Computed values

free-standing Hf0.5Zr0.5O2 slab (parent phase: polar orthorhombic Pca21, orientation: (111), cation layers: 6), polar axis c, Hf and Zr in alternate planes, with 1 × (OH⁻ added on the positive face and H⁺ added on the negative face), doped with 2 Gd for Hf and 1 O vacancy per 45 Å² cell, dopants in the outermost cation layer at the polarization's positive face by r²SCAN+rVV10 (remark: not checked against measurements; includes a lasting rearrangement of the host) → ⟨ECoN⟩ of Gd 6.1, avg. bond length (Gd) 2.320 Å, average Bader charge of Gd 2.13 e, nearest-neighbor Gd–Gd distance 3.53 Å, d_min(Gd–V_O) 3.46 Å, average change in bond vectors far from the dopants 0.00 Å